We ran DFT (PBE) on SrPdCoBi2 in No. 11 and found that its lattice constant a is 4.832 Å, its lattice constant b is 4.474 Å, its lattice constant c is 11.54 Å and its β of the conventional cell is 93.80 °.

When La2ScTiO6 in Fm-3m (on the lattice of La2ScAlO6) is calculated with DFT (PBE), the density of states within about 0.2 eV of the Fermi level is 0.417 states/eV per atom.

We ran RPBE on Cu2InGaO4 in P-3m1 (+2.4% biaxial strain in the (0001) plane) and found that its computed smallest direct gap is 1.015 eV.

We ran DFT (PBE) on Mn6GaGe in No. 123 and found that its density is 8.030 g/cm³, its mean distance to the nearest neighbour is 2.517 Å, its lattice constant a is 5.041 Å, its lattice constant c is 3.841 Å and its mean distance from the Ga site to its 12 nearest neighbours is 2.589 Å.